Calculated properties

The (01-15) facet of Pd3Cu2 (space group R-3m, No. 166) (slab: large) was studied in r²SCAN, where its ΔE_F* (r2SCAN) equals 0.10 eV.
Within r²SCAN, the (001) facet of Mo4NiPt3 (space group Pmmn, No. 59) (slab: large) is found to have a ΔE_F* (r2SCAN) of -0.62 eV.
Within r²SCAN, the (110) facet of ZrAu2 (space group I4/mmm, No. 139) (slab: large) is found to have a ΔE_F* (r2SCAN) of -2.14 eV.
Within r²SCAN, the (100) facet of dicobalt boride (space group I4/mcm, No. 140) (slab: large) is found to have a ΔE_F* (r2SCAN) of -1.49 eV.
The (010) facet of TiRu3O8 (space group Immm, No. 71) was studied in r²SCAN, where its ΔE_F* (r2SCAN) equals -0.28 eV.
The (001) facet of TiHg (space group P4/nmm, No. 129) (slab: large) was studied in r²SCAN, where its ΔE_F* (r2SCAN) equals -0.06 eV.
The (0001) facet of Zr7Ga4C5 (space group P-3m1, No. 164) (slab: large) was studied in r²SCAN, where its ΔE_F* (r2SCAN) equals -1.34 eV.
The (10-10) facet of PdCuSb2 (space group P-3m1, No. 164) (slab: large) was studied in r²SCAN, where its ΔE_F* (r2SCAN) equals 0.04 eV.
Al12Ge (space group R-3, No. 148) (slab: large) was studied in r²SCAN, where its ΔE_F* (r2SCAN) equals -1.51 eV.
Within r²SCAN, the (01-18) facet of Zr3C2O2 (space group R-3m, No. 166) (slab: large) is found to have a ΔE_F* (r2SCAN) of -1.13 eV.
Within r²SCAN, CoSnTe (space group Pbca, No. 61) (slab: large) is found to have a ΔE_F* (r2SCAN) of -0.20 eV.
The (110) facet of Ru3Al2 (space group I4/mmm, No. 139) (slab: large) was studied in r²SCAN, where its ΔE_F* (r2SCAN) equals -0.90 eV.